Calculations on Nb2Cr2CN (110) (space group P4mm) (4.3 Å film) with DFT-r2SCAN yield a mean nearest-neighbour distance of 2.055 angstrom, a slab thickness between the outermost nuclei of 2.528 angstrom and a minimum nearest-neighbour distance of 1.997 angstrom.
With DFT-PBE, we obtain for corundum-type Ti2O3 (0001) (space group R-3c) (7.0 Å film) a mean nearest-neighbour distance of 1.928 angstrom, a slab thickness between the outermost nuclei of 5.645 angstrom and a minimum nearest-neighbour distance of 1.833 angstrom.
Calculations on the (001) surface of stishovite (SiO2) (space group P42/mnm) (5.4 Å film) with DFT-PBEsol yield a mean nearest-neighbour distance of 1.683 angstrom, a slab thickness between the outermost nuclei of 6.074 angstrom and a minimum nearest-neighbour distance of 1.683 angstrom.
With DFT-PBEsol, we obtain for ZrTa2C3 (10-10) (space group P-3m1) (11.0 Å film) a mean nearest-neighbour distance of 2.116 angstrom, a slab thickness between the outermost nuclei of 9.783 angstrom and a minimum nearest-neighbour distance of 1.999 angstrom.